Computed values

TaZnAl2 (space group I-4m2), on the lattice of WZnAl2
functional: r2SCAN
mean distance to the nearest neighbour: 2.618 Å
mean distance from the Ta site to its 12 nearest neighbours: 2.746 Å

In1 S4 Sb1 (space group I-4)
functional: HSE06
theoretical band gap: 2.95 eV

KNO3 (space group R3m), -0.5% biaxial strain in the (10-10) plane
functional: r2SCAN+D3(BJ)
hole mass (harmonic mean over directions): 3.340 m_e
energy relative to the unstrained cell: 0.209 meV/atom
mean in-plane stress, positive in tension: -0.163 GPa

As1 Cl6 K2 Tl1 (space group R3), -0.8% biaxial strain in the (11-20) plane
functional: MACE-MPA-0 (machine-learned potential)
volume: 32.9 Å³/atom

SrMn2Sb2 (space group P-3m1), +2% biaxial strain in the (0001) plane, other dimensions held
functional: r2SCAN
remark: not the ground state; doubtful: it relaxed to a cell whose proportions differ from the given one's by over 8%
density of states within about 0.2 eV of the Fermi level: 0.175 states/eV per atom
spin polarisation near the Fermi level: -58.69 %
largest spin moment on one atom: 4.618 μB
energy relative to the unstrained cell: 7.737 meV/atom
mean in-plane stress, positive in tension: 2.025 GPa

As2 Mg1 O6 (space group C2/m)
functional: PBEsol
remark: without LO-TO splitting
highest zone-center phonon: 938 cm-1

Zr8Co2NiPd (space group P422)
functional: PBEsol
density of states within about 0.4 eV of the Fermi level: 1.198 states/eV per atom

Cs2 F6 P1 Rb1 (space group Fm-3m)
functional: SCAN
remark: doubtful
electron effective mass: 1.14 m_e